We ran r2SCAN on r2SCAN+rVV10 geometries on a surface N atom (bonded to 2 H and Si, and to Al of the adsorbate; donating an H bond to N; level with the adsorbate-free surface's top heavy atom) beside intact adsorbed AlMe2(OiPr) on (0001)-oriented β-Si₃N₄ with surface concentrations of 6.0 × 10¹⁴ NH₂/cm² and 6.0 × 10¹⁴ NH/cm² (at a coverage of 0.67/nm²) and found that its N Bader charge (ground state) is -1.73 e and its QTAIM charge of N in the presence of the core hole, including the hole's charge is -1.51 e.